Simulation summary

We ran LAK on r²SCAN geometries on a Zn atom (neighbours O at 1.86, 1.91, 1.98 and 2.09 Å; H at 1.81 Å; nearest metal In at 2.90 Å; 1.81 Å from the defect) at interstitial H (charge 0; as H on metal; nearest metals Zn at 1.8 Å, In at 2.0 Å, Zn at 2.8 Å, Zn at 2.9 Å and Zn at 3.0 Å) in amorphous InZnO_x (In/Zn = 1/5) (remark: a learned potential made the glass; the structure isn't a minimum in HSE06; the isotropic part lacks core polarization; this form is never the stable one in HSE06) and found that its isotropic ⁶⁷Zn hyperfine coupling is -51.8 MHz, its principal ⁶⁷Zn hyperfine value (smallest in size) is -36.8 MHz, its principal ⁶⁷Zn hyperfine value (middle in size) is -51.2 MHz and its principal ⁶⁷Zn hyperfine value (largest in size) is -67.3 MHz.
When wurtzite GaN with Sr on 8.33% of the cation sites and Si on 8.33% of the cation sites (stress-free, one quasi-random Ga40Sr4Si4N48 cell) is calculated with r²SCAN+rVV10 (remark: not checked against measurements), the longitudinal sound speed along c at open circuit is 7.56 km/s.
We ran PBEsol ΔSCF on r²SCAN geometries on $\mathrm{Zr_{Si}}$ in 4H-SiC (4H polytype, charge 0, on the Si site with 4 C at 1.88 to 1.89 Å, atom: C with 4 Si at 1.91 to 1.93 Å and 1 Zr at 3.01 Å, 3.0 Å from the defect) (remark: such values missed their lab check) and found that its core-level C 1s binding-energy shift (relative to the same site in the perfect crystal) is 0.21 eV and its core-level C 1s binding-energy shift (relative to the mean over C's sites in the perfect crystal) is 0.23 eV.
When the reaction MoF6 → MoF5* + F* at a full inhibitor layer of 3-hexyne (bound by hexyne → C6H9* + ½ H2; 2.8 per nm²) on bare (100) face of TiN (cell footprint 1.78 nm², gas pressure set to 10 Pa) is calculated with transition-state theory on r²SCAN+rVV10 (remark: not checked against measurements; its electronic state is in doubt; no saddle was found; the products lie above the transition state; with estimated vibrations), the log10 of the forward rate per site in s⁻¹, ignoring the reverse reaction (400 °C) is 4.1.
When the K–Os pair (neutral atoms, isolated) (lowest electronic state found, relative to the separated-atom limit) is calculated with scalar-relativistic r²SCAN (remark: not checked against measurements), the interaction energy (0.3 Å apart) is 8283.4 eV, the interaction energy (0.35 Å apart) is 5544.4 eV, the interaction energy (0.4 Å apart) is 3820.5 eV, the interaction energy (0.45 Å apart) is 2685.1 eV, the interaction energy (0.5 Å apart) is 1932.8 eV and the interaction energy (0.6 Å apart) is 1071.8 eV.
We ran r²SCAN+rVV10 on an N atom (in C2H6N; bonded to 2 C, and to Mg of the surface) of the adsorbed product of the step SiMe3(NMe2) → SiMe3* + NMe2* on bare (100) face of MgO (at a coverage of 0.71/nm²) (remark: the product may have lower forms) and found that its bond length N-C is 1.44 Å, its bond length N-Mg (to the surface) is 2.08 Å and its height above the adsorbate-free surface's top heavy atom is 2.3 Å.
We ran optB88-vdW//rev-vdW-DF2 on the ScI$_{3}$ adsorbate on the Al/Sc-terminated Al$_{3}$Sc(111) facet (remark: the same calculation in rev-vdW-DF2 missed its lab check on binding energies) and found that its harmonic free energy of adsorption at 10 Pa (200 °C) is -2.24 eV, its harmonic free energy of adsorption at 10 Pa (300 °C) is -1.96 eV and its harmonic free energy of adsorption at 10 Pa (400 °C) is -1.68 eV.
When the gas-phase reaction ZnH(NEt2) → Zn(NEt2) + H is calculated with a collision-limit estimate on ωB97M-V//PBE0-D3(BJ) (remark: not checked against measurements), the log10 of an upper bound on the high-pressure rate constant in s⁻¹ (200 °C) is -21.6, the log10 of an upper bound on the high-pressure rate constant in s⁻¹ (300 °C) is -14.9 and the log10 of an upper bound on the high-pressure rate constant in s⁻¹ (400 °C) is -10.1.
We ran DD-r²SCAN on $\mathrm{B_{i}}$ in low quartz (SiO$_{2}$) (most favourable atomic arrangement for each defect charge) (remark: a doubtful state; not checked against measurements) and found that its lowest principal value of the elastic dipole (positive if it expands the crystal) (charge +3, Fermi level at the valence band top) is -2.8 eV, its middle principal value of the elastic dipole (positive if it expands the crystal) (charge +3, Fermi level at the valence band top) is -2.1 eV and its highest principal value of the elastic dipole (positive if it expands the crystal) (charge +3, Fermi level at the valence band top) is -1.2 eV.
We ran r²SCAN on the Al-doped Σ9 (221)[1$\bar{1}$0] symmetric tilt grain boundary in fcc Cu (substitutional solute on the Cu site, 5.21 atoms nm⁻²) (remark: the solute's site lies off the boundary plane) and found that its shortest Al-Cu distance is 2.52 Å, its shortest Al-Al distance is 2.53 Å and its expansion normal to the boundary, relative to the clean one is 0.10 Å.
We ran harmonic transition-state theory on RPBE//rev-vdW-DF2 on the reaction Ir(cyclo[C(CHCH3)CHCHCHCH])(cod)* → Ir(cod)* + cyclo[C(CHCH3)CHCHCHCH]* on Si-terminated IrSi(011) (axes b < a < c) (cod: 1,5-cyclooctadiene) (remark: no saddle was found on the path) and found that its log10 of the forward rate constant in s⁻¹ (200 °C) is 12.1, its log10 of the forward rate constant in s⁻¹ (300 °C) is 12.4, its log10 of the forward rate constant in s⁻¹ (400 °C) is 12.7 and its log10 of the backward rate constant in s⁻¹ (300 °C, per site at unit coverages) is 1.3.
We ran rev-vdW-DF2 on the reaction CF3* → CF2* + F* on Rh(211) (remark: not checked against measurements) and found that its reaction energy (each species adsorbed separately) is -0.81 eV.
We ran r²SCAN + spin-orbit coupling + Boltzmann transport with a constant mean free path on Sr2Rh in Fm-3m (r2SCAN structure) (remark: the same calculation in r2SCAN missed its lab check; the lattice has imaginary phonons at 295 K in one or more functionals) and found that its apparent carrier density from the size of the mean Hall coefficient at 295 K is 5.98 ×10²² cm⁻³ and its Hall mobility at 295 K per nm of mean free path is 0.623 cm²/(V s).
When an isolated pair of neutral Si atoms (lowest electronic state found) is calculated with scalar-relativistic r²SCAN, the energy of the next electron configuration found above the lowest (0.125 Å apart) is 0.98 eV, the energy of the next electron configuration found above the lowest (0.3 Å apart) is 0.78 eV, the energy of the next electron configuration found above the lowest (0.35 Å apart) is 0.11 eV, the energy of the next electron configuration found above the lowest (0.4 Å apart) is 0.13 eV, the energy of the next electron configuration found above the lowest (0.45 Å apart) is 0.04 eV and the energy of the next electron configuration found above the lowest (1.6 Å apart) is 0.63 eV.
When the band of the symmetric Si-H stretch of SiH2 bonded to two Si (one mode per cell) at the reacting site after the step Si2H6(g) → Si2H5* + H* (at the two atoms of one dimer (bare Si and bare Si)) on clean Si0.25Ge0.75(001)-2×1 (slab model with a cell area of 2.5 nm²) is calculated with r²SCAN+rVV10 (remark: the product may have lower forms), the harmonic wavenumber is 2175 cm-1, the anharmonic wavenumber (Morse estimate) is 2098 cm-1 and the harmonic wavenumber with D in place of H is 1556 cm-1.
When a Si atom (in H5NSi3; bonded to 2 H and N, and to 3 Co of the surface; one of 2 alike) of reacted trisilylamine (split into H8NSi3 (on Co) and H (on Co)) on bare Co(0001) (coverage 1.19 per nm²) is calculated with r²SCAN on r²SCAN+rVV10 geometries (remark: other products may be lower), the Bader charge of Si (ground state) is 2.05 e, the Bader charge of Si (with the core hole, counting its charge) is 1.14 e, the adsorbate's gain of Bader electrons with the core hole (which overstates the charge transfer) is 1.18 and the range of the initial-state Si 2p3/2 shifts over the like atoms (highest less lowest) is 0.19 eV.
When the A step (close-packed, with a square microfacet) on the (111) surface of CoSi2 (fluorite structure, unreconstructed, terrace ending in a whole Si-Co-Si layer, one layer high, from the vicinal (335) surface with terraces 11.9 Å wide, second lowest-energy edge termination in PBEsol at midway chemical potentials, whose least coordinated atom is Si with 5 neighbours, stoichiometric) is calculated with RPBE on rescaled PBEsol geometries (remark: such dipoles came out smaller than the few measured ones), the step dipole moment per period (positive if it lowers the work function) is 0.290 D.
We ran GGA-PBEsol on interfacial Ag at coincident Cu(111)/3C-SiC($\bar{1}$$\bar{1}$$\bar{1}$) (C-terminated) (one solute atom per 0.72 nm², with SiC strained -1.4% and -1.4% to fit a 13:9 surface-cell match at 13.9° rotation) (remark: the same calculation in r2SCAN missed its lab check; an idealized interface, with no sites tried inside the SiC; includes a transfer of charge that parted faces wouldn't have) and found that its Rice-Wang change in the work of separation per solute atom (negative if embrittling) (solute on the SiC fracture surface) is -0.01 eV.
We ran RPBE on diffusion of iridium-site aluminum via iridium vacancies in face-centered cubic Ir (path: the lowest for long-range travel) (remark: the same calculation in PBEsol missed its lab check) and found that its lowest principal value of the saddle's elastic dipole less the ground state's orientation average (positive if it expands the crystal) is -1.9 eV, its middle principal value of the saddle's elastic dipole less the ground state's orientation average (positive if it expands the crystal) is 3.2 eV and its highest principal value of the saddle's elastic dipole less the ground state's orientation average (positive if it expands the crystal) is 14.2 eV.
When $\mathrm{N_{O}}$ in baddeleyite-type HfO$_{2}$ (charge 0, spin 1/2, on the O site with 3 Hf at a mean 2.08 Å, about C1 symmetry, nucleus: N with 3 Hf at 2.10 to 2.18 Å, part of the defect and with the most spin) is calculated with r²SCAN on HSE06 geometries (remark: this charge is never the stable one), the quadrupole coupling eQVzz/h of ¹⁴N is 6.54 MHz and the net spin on the atom (in its Voronoi cell) is 0.824 electrons.
When $\mathrm{H_{N}}$ in wurtzite AlN (q = -1, S = 1/2, H displaced into an interstitial-vacancy-like configuration) is calculated with GGA-PBEsol (remark: from a small supercell, whose images affect the defect strongly), the distance from H to Al (the nearest Al among the neighbors of H and of its starting site) is 1.73 Å, the stretching force constant between H and Al (the nearest Al among the neighbors of H and of its starting site) is 4.2 eV/Å², the distance from H to Al (the 2nd to 3rd nearest Al among the neighbors of H and of its starting site) is 1.96 Å, the stretching force constant between H and Al (the 2nd to 3rd nearest Al among the neighbors of H and of its starting site) is 0.2 eV/Å², the distance from H to N (the 2 nearest N among the neighbors of H and of its starting site) is 2.31 Å and the stretching force constant between H and N (the 2 nearest N among the neighbors of H and of its starting site) is 2.6 eV/Å².
We ran transition-state theory on rev-vdW-DF2//r²SCAN+rVV10 (no better than guessing on published processes) on the initial uptake of bis(ethylcyclopentadienyl)ruthenium after the inhibitor (dimethylamino)trimethylsilane (100 Pa; a layer with a one-molecule gap in each cell wherever it stays, which leaves bare Al2O3 with none) on bare Ru(0001) versus bare amorphous Al2O3 (under 10 Pa of precursor) (remark: this method missed its lab check on sticking probabilities; first steps on ideal surfaces, not a film's selectivity; one patch of a glass that a learned potential made; the limits are for a further step that takes 1 s or no time; this approach missed its lab check on selectivity; uptake on Ru(0001) may be too high; uptake on bare Al2O3 may be too high) and found that its lower limit of log10 of the uptake rate on Ru(0001) over that on bare Al2O3 (150 °C) is 0.0, its lower limit of log10 of the uptake rate on Ru(0001) over that on bare Al2O3 (250 °C) is 12.1, its lower limit of log10 of the uptake rate on Ru(0001) over that on bare Al2O3 (350 °C) is 10.9, its upper limit of log10 of the uptake rate on Ru(0001) over that on bare Al2O3 (150 °C) is 21.8, its upper limit of log10 of the uptake rate on Ru(0001) over that on bare Al2O3 (250 °C) is 21.0 and its upper limit of log10 of the uptake rate on Ru(0001) over that on bare Al2O3 (350 °C) is 20.5.
When dissociation of adsorbed CH into adsorbed C and H atoms on the Hf/N-terminated HfN(100) surface is calculated with harmonic transition-state theory on RPBE//rev-vdW-DF2 (remark: the program warned about an electronic state), the log10 of the forward rate constant in s⁻¹ (200 °C) is 1.8, the log10 of the forward rate constant in s⁻¹ (300 °C) is 3.9, the log10 of the forward rate constant in s⁻¹ (400 °C) is 5.4 and the log10 of the backward rate constant in s⁻¹ (300 °C, per site at unit coverages) is 3.0.
We ran r²SCAN+rVV10//rev-vdW-DF2 on CO adsorbed on CO-covered Ru(10$\bar{1}$5) (initial coverage 8.9 per nm²) (periodic surface cell of 1.35 square nanometres) (remark: the same calculation in rev-vdW-DF2 missed its lab check on clean surfaces; the layer rearranges into a higher form than its reference, and a lower one may exist; the search may have missed a lower arrangement of the layer) and found that its adsorption energy (negative if bound) is -2.04 eV and its change in adsorption energy from the clean surface (positive if weaker) is 0.36 eV.